formula & symmetry & system & functional & computed minimum vertical band gap [eV] & lab value \\
\hline
SnZrS$_4$ & - & sheet & HSE06@PBE & 1.867 & - \\
HgZn5S6 & P3m1 & - & LDA (VWN) & 0.665 & - \\
wurtzite ZnS & - & - & PBE0 & 4.141 & band gap 3.91 eV (2H, 2 K, gap at Gamma) \\
ZrPtSe$_2$Te$_2$ & - & sheet, in-plane strain: +1.5%, biaxial & r2SCAN meta-GGA & 0.869 & - \\